Simulation summary

B2 RuV [Pm-3m, no. 221] / PBEsol+DMFT / largest lasting magnetic moment of any d shell in the paramagnetic regime: 0.448 μ_B / maximum equal-time d-shell moment: 1.890 μ_B
MnPd2Ga [I4/mmm], neutral Pd vacancy, 32-atom cell / PBEsol+DMFT / largest lasting magnetic moment of any d shell in the paramagnetic regime: 3.923 μ_B / maximum equal-time d-shell moment: 4.012 μ_B
Nb2CrFe3 [P63/mmc], (10-10) surface, 8.3 Å film / PBEsol+DMFT / largest lasting magnetic moment of any d shell in the paramagnetic regime: 1.181 μ_B / maximum equal-time d-shell moment: 2.122 μ_B / effective mass enhancement: 1.704
Ba3Ta2TiO9 [P-3m1] / PBEsol+DMFT / largest lasting magnetic moment of any d shell in the paramagnetic regime: 0.404 μ_B / maximum equal-time d-shell moment: 1.372 μ_B
Fe4Ga4Y3 [I-43m, no. 217], (001) face, 10.9 Å film / PBEsol+DMFT / largest lasting magnetic moment of any d shell in the paramagnetic regime: 1.322 μ_B / maximum equal-time d-shell moment: 2.138 μ_B / effective mass enhancement: 2.022
Ag3Ti2 [P4/nmm, no. 129], (100) face, 5.0 Å film / PBEsol+DMFT / largest lasting magnetic moment of any d shell in the paramagnetic regime: 0.979 μ_B / maximum equal-time d-shell moment: 1.903 μ_B / effective mass enhancement: 1.653
AlAs8Ga6Ti [P1, no. 1], close pair / PBEsol+DMFT / largest lasting magnetic moment of any d shell in the paramagnetic regime: 0.726 μ_B / maximum equal-time d-shell moment: 1.637 μ_B
Al7Ni4Pt3 [P4/mmm, no. 123], substitutional Ga impurity at the Al site (GaAl) (site 4 of 4), 14.3% Ga / PBEsol+DMFT / largest lasting magnetic moment of any d shell in the paramagnetic regime: 0.043 μ_B / maximum equal-time d-shell moment: 0.931 μ_B
L12 Ir3Ti / PBEsol+DMFT / largest lasting magnetic moment of any d shell in the paramagnetic regime: 0.060 μ_B / maximum equal-time d-shell moment: 1.565 μ_B / effective mass enhancement: 1.015
Mn2PAs [Pmn21], neutral P-on-Mn antisite (site 2 of 2), 32-atom cell / PBEsol+DMFT / largest lasting magnetic moment of any d shell in the paramagnetic regime: 1.750 μ_B / maximum equal-time d-shell moment: 2.442 μ_B
CGa2Mn2Y [P4/mmm, no. 123] / PBEsol+DMFT / largest lasting magnetic moment of any d shell in the paramagnetic regime: 1.366 μ_B / maximum equal-time d-shell moment: 2.361 μ_B
BiIn2Ti5 [I4/mmm, no. 139], (100) face, 4.2 Å film / PBEsol+DMFT / largest lasting magnetic moment of any d shell in the paramagnetic regime: 0.462 μ_B / maximum equal-time d-shell moment: 1.748 μ_B / effective mass enhancement: 1.452
Co4FeNb [F-43m, no. 216], neutral Co-on-Fe antisite defect (CoFe), 24-atom cell / PBEsol+DMFT / largest lasting magnetic moment of any d shell in the paramagnetic regime: 2.443 μ_B / maximum equal-time d-shell moment: 2.696 μ_B
Co8Pd [I4/mmm, no. 139], neutral vacancy on the Co sublattice (VCo) (next to 11 Co and 1 Pd), 27-atom cell / PBEsol+DMFT / largest lasting magnetic moment of any d shell in the paramagnetic regime: 1.199 μ_B / maximum equal-time d-shell moment: 1.748 μ_B
La2Pd2PAsO2 [P4mm] / PBEsol+DMFT / largest lasting magnetic moment of any d shell in the paramagnetic regime: 0.019 μ_B / maximum equal-time d-shell moment: 0.805 μ_B / effective mass enhancement: 1.021
AgBaCrTe3 [P2_1/m, no. 11], substitutional Rb impurity at the Ba site (RbBa), 1 in 4 / PBEsol+DMFT / largest lasting magnetic moment of any d shell in the paramagnetic regime: 3.508 μ_B / maximum equal-time d-shell moment: 3.696 μ_B